At the r2SCAN level, La4Rh7Bi6 in Im-3m shows a L* of 73, a colour parameter a* of 3, a yellowness (b*) of 0.00 and a chroma (C*ab) of 3.

At the r2SCAN level, Ti4Mo3Rh in Pmmm shows a L* of 80, a colour parameter a* of 1, a yellowness (b*) of 3 and a chroma (C*ab) of 3.

According to r2SCAN, HfZr3C3N in R3m has a L* of 66, a colour parameter a* of -6, a yellowness (b*) of -2 and a chroma (C*ab) of 6.

According to r2SCAN, Sr3Cu2Sn4 in C2/m has a L* of 73, a colour parameter a* of -2, a yellowness (b*) of 5 and a chroma (C*ab) of 6.

At the r2SCAN level, BaMnGa3 in Pm-3m shows a L* of 74, a colour parameter a* of -2, a yellowness (b*) of -5 and a chroma (C*ab) of 5.

According to r2SCAN, La2Cu4GaGe3 in P-4m2 has a L* of 75, a colour parameter a* of 1, a yellowness (b*) of 2 and a chroma (C*ab) of 2.

According to r2SCAN, Ni8In2P in P4/mmm has a L* of 82, a colour parameter a* of -1, a yellowness (b*) of 9 and a chroma (C*ab) of 9.

According to r2SCAN, MnCo2AuN in P4/mmm has a L* of 76, a colour parameter a* of 0.00, a yellowness (b*) of 0.00 and a chroma (C*ab) of 0.00.

According to r2SCAN, Sr2NiZn2 in C2/m has a L* of 82, a colour parameter a* of 0.00, a yellowness (b*) of 0.00 and a chroma (C*ab) of 0.00.

According to r2SCAN, NbPd6Zn in P4/mmm has a L* of 84, a colour parameter a* of -2, a yellowness (b*) of 0.00 and a chroma (C*ab) of 2.

According to r2SCAN, Sc2RhAl3 in P63/mmc has a L* of 79, a colour parameter a* of 1, a yellowness (b*) of 10 and a chroma (C*ab) of 10.

According to r2SCAN, Sc4Ni3Si in Pmm2 has a L* of 78, a colour parameter a* of 0.00, a yellowness (b*) of 7 and a chroma (C*ab) of 7.

At the r2SCAN level, YSc3Ru2 in P4/mmm shows a L* of 73, a colour parameter a* of 0.00, a yellowness (b*) of 1 and a chroma (C*ab) of 1.

At the r2SCAN level, Ta4WRu3 in I4/mmm shows a L* of 80, a colour parameter a* of -2, a yellowness (b*) of -3 and a chroma (C*ab) of 4.

According to r2SCAN, V9Cu in Cmmm has a L* of 78, a colour parameter a* of -1, a yellowness (b*) of 2 and a chroma (C*ab) of 2.

According to r2SCAN, ZrPd9Bi2 in P4/mmm has a L* of 82, a colour parameter a* of -1, a yellowness (b*) of 3 and a chroma (C*ab) of 3.

According to r2SCAN, YCu9Si2 in I41/amd has a L* of 79, a colour parameter a* of 3, a yellowness (b*) of 3 and a chroma (C*ab) of 4.

According to r2SCAN, Sr2NiPd4Ga3 in P-4m2 has a L* of 82, a colour parameter a* of 0.00, a yellowness (b*) of 8 and a chroma (C*ab) of 8.

At the r²SCAN+rVV10 level, Ba3Cd2Sb4 in C2/m shows a L* of 72, a colour parameter a* of -1, a yellowness (b*) of 0.00 and a chroma (C*ab) of 1.

According to r2SCAN, Mg2RhAg in Fm-3m has a L* of 81, a colour parameter a* of 4, a yellowness (b*) of 13 and a chroma (C*ab) of 14.

According to r2SCAN, V5MoRu4 in P4/mmm has a L* of 82, a colour parameter a* of 1, a yellowness (b*) of -2 and a chroma (C*ab) of 2.

According to r2SCAN, Sc6RuRh5 in Cmmm has a L* of 73, a colour parameter a* of 8, a yellowness (b*) of 16 and a chroma (C*ab) of 17.

According to r2SCAN, Au2AgAl in Imm2 has a L* of 87, a colour parameter a* of 1, a yellowness (b*) of 8 and a chroma (C*ab) of 8.

According to r2SCAN, TiFeAl5 in P4/mmm has a L* of 74, a colour parameter a* of 4, a yellowness (b*) of 3 and a chroma (C*ab) of 5.

At the r2SCAN level, NiAuIn4 in P4/mmm shows a L* of 82, a colour parameter a* of -2, a yellowness (b*) of -11 and a chroma (C*ab) of 11.

According to r2SCAN, La2AuZn4Al3 in P-4m2 has a L* of 80, a colour parameter a* of -1, a yellowness (b*) of 2 and a chroma (C*ab) of 2.

According to r2SCAN, Y2ScHf3N6 in C2/m has a L* of 86, a colour parameter a* of -3, a yellowness (b*) of 96 and a chroma (C*ab) of 96.

According to r2SCAN, Sc3NiB7 in Cmcm has a L* of 70, a colour parameter a* of -1, a yellowness (b*) of 1 and a chroma (C*ab) of 2.

At the r2SCAN level, La2Cu5Zn12 in R-3m shows a L* of 83, a colour parameter a* of -1, a yellowness (b*) of 0.00 and a chroma (C*ab) of 2.

At the r²SCAN+rVV10 level, CaY4Sb5 in Immm shows a L* of 62, a colour parameter a* of 3, a yellowness (b*) of -2 and a chroma (C*ab) of 4.

At the r²SCAN+rVV10 level, Rb2Pd3P2 in C2 shows a L* of 63, a colour parameter a* of 14, a yellowness (b*) of 5 and a chroma (C*ab) of 15.

According to r2SCAN, W2RhIr5 in Amm2 has a L* of 81, a colour parameter a* of -2, a yellowness (b*) of -2 and a chroma (C*ab) of 2.